DFT results

Compound; System; Theory; Remark; Result
SiI4 adsorbed on bare Si(100), with buckled dimers (p(2×2)); coverage 0.85 per nm², intact; r2SCAN+rVV10; at best metastable, as a reacted form is lower in r2SCAN+rVV10; "shortest bond from adsorbate I to surface Si 2.75 Å; largest change in I–Si bond distance upon adsorption 0.109 Å"
atomic I adsorbed on Si-terminated ZrSi2(021) (axes c < a < b); -; rev-vdW-DF2; -; "shortest I–Si bond length between adsorbate and surface 2.58 Å; shortest I–Zr bond length between adsorbate and surface 3.03 Å"
adsorbed SiClI3 on the Si-terminated (011) facet of IrSi (axes chosen so that b < a < c); -; rev-vdW-DF2; some starts fell apart, so it may be short-lived; "shortest I–Si bond length between adsorbate and surface 3.02 Å; shortest I–Ir bond length between adsorbate and surface 2.92 Å; d(Cl–Si) in the adsorbate 2.06 Å; length of the longest Si-I bond within the adsorbed species 2.54 Å"
atomic I adsorbed on Si-terminated PtSi(011) (axes b < a < c) precovered with 3.8 CH2CHCH2 per nm²; 1.58 nm² surface supercell; rev-vdW-DF2; -; shortest I–Si bond length between adsorbate and surface 2.53 Å
I2 on Ni/Si-terminated NiSi(111); -; rev-vdW-DF2; some starts fell apart, so it may be short-lived; "shortest I–Si bond length between adsorbate and surface 2.78 Å; shortest I–Ni bond length between adsorbate and surface 2.85 Å; adsorbate I–I bond length 2.95 Å"